Calculated properties

La2Ni4AuAs3 (space group P-4m2)
functional: r2SCAN
number of electrons in occupied 5d states per Au atom: 9.6
gold 5d band centre (filled states only, Fermi level at zero): -5.17 eV
number of electrons in occupied 4s states per As atom: 1.6
arsenic 4s band centre (filled states only, Fermi level at zero): -11.72 eV
number of electrons in occupied 4p states per As atom: 3.8
arsenic 4p band centre (filled states only, Fermi level at zero): -3.95 eV

ScCoSi (space group Pnma, No. 62)
functional: r2SCAN
closest Co–Si contact distance: 2.32 Å
closest Sc–Co contact distance: 2.68 Å

CsThS3 (space group C2/m, No. 12)
functional: HSE06
calculated minimum vertical gap between the valence and conduction bands: 2.74 eV
bandgap calculated with spin–orbit coupling (SOC): 2.68 eV
calculated spin-orbit-corrected direct band-gap energy: 2.74 eV

NbRhPdPt (space group I-4m2, No. 119)
functional: r2SCAN
closest Nb–Pt contact distance: 2.77 Å
closest Nb–Rh contact distance: 2.77 Å
closest Rh–Pd contact distance: 2.77 Å

C2H3F2NO (space group P21/c, No. 14)
functional: r²SCAN+rVV10 shifted to the HSE06 gap
refractive index in the long-wavelength limit: 1.54
ε_∞: 2.38
n at 589 nm: 1.55
long-wavelength birefringence: 0.213
birefringence at 589 nm: 0.227
V_d: 59

CsNiIrF6 (space group Imma, No. 74)
functional: HSE06
calculated band gap E_g: 3.79 eV

ScTi2Sn (space group Cmcm, No. 63)
functional: r2SCAN
mean Bader atomic volume of scandium: 13.0 Å3
mean Bader atomic volume of titanium: 15.7 Å3
mean Bader atomic volume of tin: 36.4 Å3

ZrNb3Ir6 (space group P21/m, No. 11)
functional: r2SCAN
zirconium 4d density of states at the Fermi energy per eV per zirconium atom: 0.39
niobium 4d density of states at the Fermi energy per eV per niobium atom: 0.66
iridium 5d density of states at the Fermi energy per eV per iridium atom: 0.40